Computed values

Formula & Symmetry & System & Functional & Remark & Result \\
\hline
NbSc₂B₆ & P6/mmm & neutral boron vacancy, 27-atom supercell, elemental reference states & TPSS & doubtful: it includes the strain energy of another functional's geometry & ΔEf 3.73 eV \\
PdPb₂Cl₆ (001) & P2₁/c & 8.1 Å thick layer & GGA-PBEsol & - & E_vac − E_VBM 6.56 eV \\
CuCo₂Zr₂ (100) & P4/mbm & 13.2 Å thick layer & r²SCAN & - & electron work function 3.55 eV \\
ScZrZn2 & Fm-3m & (110) surface, 11.6 Å film & OFR2 & - & electron work function 3.91 eV \\